DFT results

TiNbCN in P4/mmm, on the lattice of HfNbCN by GGA-PBEsol (remark: without LO-TO splitting) → highest optical phonon frequency at Γ 526 cm^-1
Y$_{2}$BiSbO$_{7}$ in #74 by MACE-MPA-0 (machine-learned potential) (remark: without LO-TO splitting) → highest optical phonon frequency at Γ 798 cm^-1
InGa$_{3}$TeSe$_{3}$ in #156, at p = 6 GPa by MACE-MPA-0+D3(BJ) (machine-learned potential) (remark: without LO-TO splitting) → highest optical phonon frequency at Γ 312 cm^-1
CoAg in P-6m2 by EAM (force field) (remark: without LO-TO splitting) → highest optical phonon frequency at Γ 237 cm^-1